Task: estimate the r²SCAN result for CoRuAlGe in No. 216.
Answer: imaginary part of the dielectric constant due to interband transitions at 0.5 eV 26, imaginary part of the dielectric constant due to interband transitions at 0.75 eV 25, imaginary part of the dielectric constant due to interband transitions at 1 eV 26, imaginary part of the dielectric constant due to interband transitions at 1.25 eV 26, imaginary part of the dielectric constant due to interband transitions at 1.5 eV 22 and imaginary part of the dielectric constant due to interband transitions at 2 eV 17

Q: What does r²SCAN give for FeAu5 in No. 189?
A: The imaginary part of the dielectric constant due to interband transitions at 3 eV is 8.9 and the imaginary part of the dielectric constant due to interband transitions at 5 eV is 5.7.

Q: What does r²SCAN give for ZrIn2 in No. 141?
A: The imaginary part of the dielectric constant due to interband transitions at 0.5 eV is 52, the imaginary part of the dielectric constant due to interband transitions at 0.75 eV is 40, the imaginary part of the dielectric constant due to interband transitions at 1 eV is 31, the imaginary part of the dielectric constant due to interband transitions at 1.25 eV is 26, the imaginary part of the dielectric constant due to interband transitions at 1.5 eV is 24 and the imaginary part of the dielectric constant due to interband transitions at 2 eV is 25.

Q: What does r²SCAN give for Fe4Co3 in No. 139?
A: The imaginary part of the dielectric constant due to interband transitions at 0.5 eV is 19, the imaginary part of the dielectric constant due to interband transitions at 0.75 eV is 12, the imaginary part of the dielectric constant due to interband transitions at 1 eV is 17, the imaginary part of the dielectric constant due to interband transitions at 1.25 eV is 22, the imaginary part of the dielectric constant due to interband transitions at 1.5 eV is 18 and the imaginary part of the dielectric constant due to interband transitions at 2 eV is 16.

Task: estimate the r²SCAN result for Mg2Ag5 in No. 15.
Answer: imaginary part of the dielectric constant due to interband transitions at 0.5 eV 92, imaginary part of the dielectric constant due to interband transitions at 0.75 eV 52, imaginary part of the dielectric constant due to interband transitions at 1 eV 39, imaginary part of the dielectric constant due to interband transitions at 1.25 eV 21, imaginary part of the dielectric constant due to interband transitions at 1.5 eV 13 and imaginary part of the dielectric constant due to interband transitions at 2 eV 4.1

Q: What does r²SCAN give for Zr4Ti3 in No. 176?
A: The imaginary part of the dielectric constant due to interband transitions at 3 eV is 16 and the imaginary part of the dielectric constant due to interband transitions at 5 eV is 6.4.

Task: estimate the r²SCAN result for Ni6ZnAl in No. 123.
Answer: imaginary part of the dielectric constant due to interband transitions at 0.5 eV 34, imaginary part of the dielectric constant due to interband transitions at 0.75 eV 58, imaginary part of the dielectric constant due to interband transitions at 1 eV 61, imaginary part of the dielectric constant due to interband transitions at 1.25 eV 46, imaginary part of the dielectric constant due to interband transitions at 1.5 eV 34 and imaginary part of the dielectric constant due to interband transitions at 2 eV 21

Q: What does r²SCAN give for Tc2As3 in No. 2?
A: The imaginary part of the dielectric constant due to interband transitions at 0.5 eV is 25, the imaginary part of the dielectric constant due to interband transitions at 0.75 eV is 22, the imaginary part of the dielectric constant due to interband transitions at 1 eV is 21, the imaginary part of the dielectric constant due to interband transitions at 1.25 eV is 21, the imaginary part of the dielectric constant due to interband transitions at 1.5 eV is 20 and the imaginary part of the dielectric constant due to interband transitions at 2 eV is 16.

Q: What does r²SCAN give for Ca2Ni3CuGa4 in P-4m2?
A: The imaginary part of the dielectric constant due to interband transitions at 3 eV is 7.6 and the imaginary part of the dielectric constant due to interband transitions at 5 eV is 5.6.

Task: estimate the r²SCAN result for Mg4Pt2InAl in No. 187.
Answer: imaginary part of the dielectric constant due to interband transitions at 0.5 eV 23, imaginary part of the dielectric constant due to interband transitions at 0.75 eV 26, imaginary part of the dielectric constant due to interband transitions at 1 eV 19, imaginary part of the dielectric constant due to interband transitions at 1.25 eV 11, imaginary part of the dielectric constant due to interband transitions at 1.5 eV 10 and imaginary part of the dielectric constant due to interband transitions at 2 eV 19

Q: What does r²SCAN give for La2ZnO2 in No. 139?
A: The imaginary part of the dielectric constant due to interband transitions at 0.5 eV is 17, the imaginary part of the dielectric constant due to interband transitions at 0.75 eV is 8.8, the imaginary part of the dielectric constant due to interband transitions at 1 eV is 5.4, the imaginary part of the dielectric constant due to interband transitions at 1.25 eV is 2.3, the imaginary part of the dielectric constant due to interband transitions at 1.5 eV is 2.1 and the imaginary part of the dielectric constant due to interband transitions at 2 eV is 1.9.

Task: estimate the r²SCAN result for Y2PtCu3Ga4 in No. 115.
Answer: imaginary part of the dielectric constant due to interband transitions at 0.5 eV 76, imaginary part of the dielectric constant due to interband transitions at 0.75 eV 42, imaginary part of the dielectric constant due to interband transitions at 1 eV 32, imaginary part of the dielectric constant due to interband transitions at 1.25 eV 25, imaginary part of the dielectric constant due to interband transitions at 1.5 eV 18 and imaginary part of the dielectric constant due to interband transitions at 2 eV 11

Task: estimate the r²SCAN result for Sr2PdPt in P4/mmm.
Answer: imaginary part of the dielectric constant due to interband transitions at 3 eV 7.2 and imaginary part of the dielectric constant due to interband transitions at 5 eV 3.9

Q: What does r²SCAN give for Sr3Si5 in No. 63?
A: The imaginary part of the dielectric constant due to interband transitions at 3 eV is 13 and the imaginary part of the dielectric constant due to interband transitions at 5 eV is 8.8.

Task: estimate the r²SCAN result for Y3RuIn3Sn2 in No. 189.
Answer: imaginary part of the dielectric constant due to interband transitions at 3 eV 21 and imaginary part of the dielectric constant due to interband transitions at 5 eV 7.5

Task: estimate the r²SCAN result for SrPdAgAs2 in P4/nmm.
Answer: imaginary part of the dielectric constant due to interband transitions at 0.5 eV 47, imaginary part of the dielectric constant due to interband transitions at 0.75 eV 31, imaginary part of the dielectric constant due to interband transitions at 1 eV 36, imaginary part of the dielectric constant due to interband transitions at 1.25 eV 25, imaginary part of the dielectric constant due to interband transitions at 1.5 eV 17 and imaginary part of the dielectric constant due to interband transitions at 2 eV 6.6